Computed values

- ordered InP0.75As0.25 (Pmm2, No. 25), V(In)^{0} (next to 1 As and 3 P), 32-atom cell, from the pure elements: SevenNet-0 (machine-learned potential) formation energy 2.21 eV